Simulation summary

[r²SCAN] Ti8CN4 (P-4m2), dilute Pt solute: ΔH_sol(Pt on Ti site) = 1.48 eV, E_sol(Pt_Ti) at the solubility limit = 3.53 eV, volume change per Pt atom substituting for Ti = 0.7 Å³
[r²SCAN] Ti8C2N3 (C2/m), dilute Pt solute: ΔH_sol(Pt on Ti site) = 0.97 eV, E_sol(Pt_Ti) at the solubility limit = 3.04 eV, volume change per Pt atom substituting for Ti = 1.0 Å³